Simulation summary

Compound, Space group, System, Method, Remark, Result
gas-phase conversion of In(CH3)2(OH) to In(CH3)(OH)2 via protonolysis by H2O with release of CH4, -, -, PW6B95-D3(BJ)//ωB97X-D3(BJ), the same calculation in ωB97M-V missed its lab check on activation energies, "Δ‡H at 298 K (singlet PES, referenced to separated reactants) 60.7 kJ mol⁻¹"
a-Si3N4 with 4.3 NH2/nm² and 4.3 NH/nm², -, "etch step (*N)2(*NH)SiF + HF(g) + H2O(g) → (*N)2SiF2 + *NH2 + H2O(g) (HF breaking the Si-N back bond (to *NH), with H2O as the proton's relay), at the Si that starts bonded to F at 1.61, N at 1.70, N at 1.78 and N at 1.82 Å, whose 1.70 Å bond breaks, 1.16 nm² cell", r2SCAN+rVV10, "its edge-sharing tetrahedra may be unusually reactive; one patch of a glass that a learned potential made; one site of one small amorphous model; the surface is metastable, as it has a lower form", ZPE correction to the reaction energy (separated reactants → separated products) 0.11 eV
substitutional phosphorus on an tantalum site in a-TaB2, -, mean over sites, RPBE on r2SCAN geometries, not checked against measurements; a learned potential made the glass; some hops differ from the host atom's; sites were chosen for an easy hop of the host's atom, binding energy to a neighboring Ta vacancy (positive = attractive) 0.31 eV
rutile TiO2, P42/mnm, "Os on Ti's site, charge +1, spin 3/2, about D2h symmetry, nucleus: O with 1 Os at 1.94 Å and 2 Ti at 2.00 to 2.01 Å, 1.94 Å from the atom with the most spin, mean of 4 alike", HSE06 hybrid DFT, -, p-projected spin magnetization within the atom's PAW sphere 0.098 electrons
β-Ga2O3, C2/m, "Ca on Ga's site next to a vacancy of Ga, on the Ga site with 4 O neighbours at a mean 1.84 Å and the Ga site with 6 O neighbours at a mean 2.00 Å, net spin 1 μB at charge -1 and 0 μB at charge -2", DD-r2SCAN, one charge is never the lowest (negative U), (-1/-2) CTL above the VBM 3.23 eV; (-1/-2) CTL below the CBM 2.31 eV
ruthenium, #194, "pair of Mn atoms, each substituting for Ru,, 96-site supercell", r2SCAN meta-GGA, "not checked against measurements; the functionals find different magnetic states; this functional magnetizes the host in some of these cells, perhaps spuriously; only an order of magnitude, with no vibrational entropy", "common logarithm of the equilibrium pair formation constant at 100 °C (pairs over the product of unbound solutes, each normalised per host atom, at infinite dilution) 2.1; common logarithm of the equilibrium pair formation constant at 400 °C (pairs over the product of unbound solutes, each normalised per host atom, at infinite dilution) 1.7"
gas-phase conversion of HfI4 to HfBrI3 via protonolysis by HBr with release of HI, -, -, PBE0-D3(BJ)//ωB97X-D3(BJ), the same calculation in ωB97M-V missed its lab check on activation energies, "Δ‡H at 298 K (singlet PES, referenced to separated reactants) 9.8 kJ mol⁻¹"
CuAu-I ordered As2GaIn, -, "beryllium–hydrogen defect pair (Be_Ga–H_i), In and Ga in alternate (001) planes (the real alloy is mostly random), charge 0, Cs symmetry", PBEsol at r2SCAN's lattice, the cell may be too small, "d(H–As) at the defect (64-atom host supercell, 1 k-point) 1.562 Å; d(Be–H) at the defect (64-atom host supercell, 1 k-point) 1.839 Å"
tungsten diselenide, #194, "2H polytype, in shear on (10-10) along [-12-10], other stresses relaxed", rev-vdW-DF2, -, Cauchy shear stress at 21% shear strain 9.23 GPa; Cauchy shear stress at 22.8% shear strain 9.07 GPa; Cauchy shear stress at 24.5% shear strain 8.79 GPa
h-boron nitride, #194, "silicon–vacancy defect pair (Si_B–V_B), at the measured lattice, charge -2, atom: B with 4 N at 1.54 to 1.63 Å, 2.9 Å from the defect", HSE06 ΔSCF on r2SCAN geometries, "such values missed their lab check, which had only other elements", "EB(B 1s) − EB(B 1s, perfect crystal) -1.65 eV"
Ir, Fm-3m, "Ag on Ir's site at the 1/2⟨110⟩ 60° dislocation, Burgers vector 1/2⟨110⟩, line along ⟨110⟩, glide plane (111), one defect per 8.1 Å of line", DFT (PBEsol), -, separation between the most favourable binding site and the centre of the dislocation core 3.6 Å
the reaction SiHCl3* → SiHCl2* + Cl* on Ru/Si-terminated CsCl-type RuSi(110) precovered with 3.1 PF3 per nm², -, 0.97 nm² cell, RPBE//rev-vdW-DF2, "the path may rise further; only an estimate, as no saddle converged; the reactant is unbound in this method, so this means little", forward activation barrier from the adsorbed reactant 1.23 eV